Computed values

cubic BaHfKNbO6 (space group #216)
functional: G0W0 with the Bethe-Salpeter equation (from r2SCAN)
calculated optical band gap (G0W0-BSE): 3.71 eV
lowest G₀W₀-BSE excitation energy at Q = 0: 3.71 eV
calculated electron–hole binding energy counted in the optical gap E_opt: 0.51 eV

orthorhombic B2O4V (space group #60)
functional: r2SCAN+U
calculated minimum direct band gap: 2.63 eV

Be2GaVO6 (space group P-1)
functional: DFT (r2SCAN)
bulk modulus K: 180 GPa

monoclinic Li2NO15Sb8ScZr (space group #5)
functional: r2SCAN+rVV10
elastic shear modulus: 17 GPa
elastic modulus (E): 45 GPa